| crystal | space group | theory | result |
|---|---|---|---|
| half-Heusler MgNiBi | - | r2SCAN | density 8.14 g/cm³; energy above competing phases -22 meV/atom; cohesive energy 3.09 eV/atom; states at Fermi level 0.48 per eV per atom |
| LaPtCu₄ | F-43m, No. 216 | r2SCAN | energy of formation -0.32 eV/atom |